Computed values

1. amorphous HfO2 film surface with an areal OH density of 6.7/nm², reaction Hf(NEtMe)4 → HfC12H32N4(H)* (in which the surface's O-H bond parts, with what it took from the surface in brackets; Hf(NEtMe)4 = tetrakis(ethylmethylamido)hafnium) at a full inhibitor layer of trimethoxy(propyl)silane (bound by Si(nPr)(OMe)3 + H* → SiC5H13O2* + CH4O; 2.5 per nm²), A = 1.19 nm², P = 10 Pa: transition-state theory on r2SCAN+rVV10 (remark: not checked against measurements; an unconfirmed saddle; one patch of a glass that a learned potential made; other bonds change too; the product can fall back, so it assumes a further step that takes 1 s; with estimated vibrations) common logarithm of the net per-site reaction rate in s⁻¹ at 150 °C, competition from other reactions ignored -22.8, common logarithm of the net per-site reaction rate in s⁻¹ at 250 °C, competition from other reactions ignored -21.8, common logarithm of the net per-site reaction rate in s⁻¹ at 350 °C, competition from other reactions ignored -21.3